[DFT-r2SCAN] In6PNAs2Sb2 (space group Cm), +2.4% shear strain between [100] and [010]: energy difference ΔE with respect to the unstrained lattice = 1.732 meV per atom, shear stress = 0.844 GPa
[TPSS] trigonal Pb6O (space group P-31c), under biaxial strain of -3% in the (0001) plane (remark: doubtful): energy difference ΔE with respect to the unstrained lattice = 9.685 meV per atom
[optB88-vdW] monoclinic ordered Sn0.625Si0.375 (space group Cm), sheared by +0.75% between the [010] and [001] axes: energy difference ΔE with respect to the unstrained lattice = 0.152 meV per atom, shear stress = 0.219 GPa
[PET-OMat-S (machine-learned potential)] TiN, under biaxial strain of +0.75% in the (110) plane: energy difference ΔE with respect to the unstrained lattice = 1.740 meV per atom, mean in-plane normal stress in the tension-positive convention = 3.838 GPa
[GFN1-xTB (tight binding)] tetragonal Ni2CoSi6 (space group I4/mmm), uniaxial strain ε = -1% along [100]: energy difference ΔE with respect to the unstrained lattice = 0.542 meV per atom, σ (uniaxial, tension positive) = -0.944 GPa
[EAM (force field)] Fe2Pt3Ni3 (space group Cmmm), +3% uniaxial strain along [010], other dimensions held: energy difference ΔE with respect to the unstrained lattice = 7.910 meV per atom, σ (uniaxial, tension positive) = 6.852 GPa
[SevenNet-l3i5 (machine-learned potential)] trigonal Al2InAs3 (space group P3m1), uniaxial strain ε = +2.4% along [0001]: energy difference ΔE with respect to the unstrained lattice = 3.998 meV per atom, σ (uniaxial, tension positive) = 2.080 GPa
[MACE-MPA-0 (machine-learned potential)] rock-salt SnP, -4.5% [001] uniaxial strain, lateral dimensions fixed: energy difference ΔE with respect to the unstrained lattice = 29.25 meV per atom, σ (uniaxial, tension positive) = -10.68 GPa